DFT results

- GaAl5N4P2 [P3m1]: PET-OMAD-S (machine-learned potential) formation energy from the elements -0.85 eV atom⁻¹
- ScCuCoGa [F-43m]: PBEsol+SOC N(E) within ~0.2 eV of EF 0.751 states/eV per atom
- Cd4HgZnS6 [P3m1], on the lattice of Cd4HgZnSe6: r2SCAN+SOC calculated Eg (direct) 0.810 eV
- CsKCaBrI3 [Imm2]: HSE06 V/N 47.0 Å3/atom
- ScAuCu [Cmcm]: PBEsol lowest zone-center optical phonon frequency (negative if imaginary) 71.83 1/cm, λ 0.254, 300 K electron mean free path 10.17 nm
- BeCd2Te3 [Cmc21]: r2SCAN+D3(BJ)-ATM calculated bandgap energy 1.97 eV
- K2CaBr4 [C2/m]: r2SCAN+D4 mean clamped-ion dielectric constant 2.730, n_avg (long-wavelength limit, mean over directions) 1.652
- Pd3Ag [R-3m]: PET-OMat-S (machine-learned potential) V/N 15.8 Å3/atom